r2SCAN meta-GGA predicts that a Zn atom (bonded to 4 O and 1 H; to 4 O without the defect; 1.96 Å from the defect) at an O vacancy holding one H (charge -1; as H on metal; the missing O was bonded to 2 In, 1 Ga and 1 Zn; nearest metals In at 1.8 Å, In at 2.2 Å, Ga at 2.4 Å, Zn at 2.8 Å and Zn at 3.4 Å) in amorphous InGaZnO_x (In/Ga/Zn molar ratio 2/1/3) (remark: such values missed their lab check; a learned potential made the glass; it may ionize in a larger cell; metals trap two of the electrons, and in HSE06 such forms are almost never as stable as charge +1; includes a lasting rearrangement of the glass) has a ⁶⁷Zn quadrupole coupling constant (C_Q) of -29.8 MHz and a quadrupolar asymmetry of 0.51.
r2SCAN meta-GGA predicts that a Zn atom (bonded to 3 O; 3.17 Å from the defect) at an O vacancy with one H 2.2 Å away (charge -1; as H on metal; the missing O was bonded to 3 Ga; the metals nearest to the vacant site are Ga at 1.6 Å, Ga at 1.6 Å, Ga at 2.5 Å, Ga at 3.2 Å and Ga at 3.3 Å) in amorphous InGaZnO_x (In/Ga/Zn molar ratio 1/3/2) (remark: such values missed their lab check; a learned potential made the glass; metals trap two of the electrons, and in HSE06 such forms are almost never as stable as charge +1) has a ⁶⁷Zn quadrupole coupling constant (C_Q) of 49.7 MHz and a quadrupolar asymmetry of 0.62.
LAK on r²SCAN geometries predicts that a Zn atom (bonded to 4 O at 1.94 to 2.01 Å) in amorphous indium zinc oxide with an atomic In:Zn ratio of 2:1 (quenched structure 3, no defects) (remark: such values missed their lab check; a learned potential made the glass) has a ⁶⁷Zn quadrupole coupling constant (C_Q) of 7.6 MHz.
HSE06 on r²SCAN geometries gives a Zn atom (bonded to 4 O; 2.50 Å from the defect) at interstitial H (charge +1; as a hydroxyl; nearest metals Zn at 2.3 Å, Zn at 2.5 Å, Zn at 2.5 Å, In at 2.6 Å and Zn at 2.7 Å) in amorphous In-Zn oxide (In:Zn = 1:2) (remark: such values missed their lab check; a learned potential made the glass) a ⁶⁷Zn quadrupole coupling constant (C_Q) of 27.6 MHz.